Computed values

| Formula | Space group | Theory | Formation energy per atom [eV atom⁻¹] |
|---|---|---|---|
| TlNbO4 | P21212 | r2SCAN | -2.0 |
| YScNi2 | Amm2 | r2SCAN | -0.4 |
| Th8FeCo6NiSb8 | F-43m | r²SCAN+rVV10 | -0.7 |
| Nd2Mn2O7 | Fd-3m | r2SCAN | -2.8 |
| HfZr2N2S | P63/mmc | r2SCAN | -1.8 |
| VWMn2Fe2AlSi | P-4m2 | r2SCAN | -0.2 |
| kesterite-type copper zinc silicon selenide | - | r2SCAN | -0.5 |
| Ag4InNbS6 | P3 | r2SCAN | -0.5 |
| MgMn3Mo4O16 | C2/m | r²SCAN+U | -2.1 |
| TiCo4Ni5 | Cmmm | r2SCAN | -0.1 |
| Fr2HgO2 | I4/mmm | r²SCAN+rVV10 | -1.1 |
| MgInAlAs2Te | P63mc | r²SCAN+rVV10 | -0.6 |
| YFe2Si2 | I4/mmm | r2SCAN | -0.6 |
| Ni9Be2Ge2As2 | Fmm2 | r2SCAN | -0.3 |
| MnTiN2 | P2/c | r2SCAN | -1.2 |
| Zr3ReN6 | Cmc21 | r2SCAN | -1.2 |
| Y3Sc7O14 | Cm | PBEsol | -3.5 |
| monoclinic GaAlO3 | - | r²SCAN+rVV10 | -2.8 |
| La3Fe2CrO9 | I212121 | r²SCAN+U | -3.0 |
| Mg2Rh3Sb2 | R3m | r²SCAN+rVV10 | -0.6 |
| Ca12Ga8Al3SbSi12N36 | P1 | r2SCAN | -1.2 |
| Ta12C11As2 | P-3m1 | r2SCAN | -0.6 |
| K2SnMo2O8 | P1 | HSE06 | -1.9 |
| BaTiN2 | P4/nmm | r2SCAN | -1.5 |
| CuGe2N3 | Cmc21 | r²SCAN+rVV10 | -0.1 |
| Bi4TeI | P-3m1 | r²SCAN+rVV10 | -0.2 |
| V5NiRh2 | P-4m2 | r2SCAN | -0.3 |
| Ba11As4Se5 | Cc | r2SCAN | -1.8 |
| NbSi2N4 | P63/mmc | r2SCAN | -1.2 |
| rock salt protactinium monocarbide | - | r2SCAN | -0.6 |
| MgZn5BeAl10GeO24 | Cm | r2SCAN | -2.8 |
| CaLaIrSn | Pnma | r2SCAN | -0.6 |